## W2MoReTe8 (Pm)
LDA results
remark: doubtful: it includes the strain energy of another functional's geometry
ΔHf: -0.13 eV atom⁻¹

## Ga5AlSb6 (P3m1)
WC results
remark: doubtful: the gap is so narrow that the bands may be crossed or inverted
calculated bandgap: 0.08 eV

## TiYAl2O6 (Imm2)
MACE-MPA-0+D3(BJ) (machine-learned potential) results
softest optical mode frequency at q = 0 (negative if unstable): -140.7 1/cm

## LuSbPNF2 (Pm), +2.4% biaxial strain in the (010) plane, other dimensions held
PET-OMat-S (machine-learned potential) results
E_strain: 8.685 meV/atom
mean in-plane stress σ∥ (positive = tensile): 2.951 GPa

## TiSiO4 (Pnc2)
rigid-ion Morse (force field) results
remark: doubtful: it relaxed to a cell whose proportions differ from the given one's by over 8%
polycrystalline shear modulus in the Voigt-Reuss-Hill approximation: 96.65 GPa
VRH Young's modulus: 244.6 GPa

## body-centered cubic Cu
r²SCAN results
density of states within about 0.2 eV of the Fermi energy: 0.279 states/eV per atom
mean Fermi speed: 11.76 10⁵ m/s

## ScLuSi2O7 (C2)
SevenNet-0 (machine-learned potential) results
bulk modulus: 149 GPa

## Fe2PtNi (Cmmm)
PET-OMat-S (machine-learned potential) results
bulk modulus: 181 GPa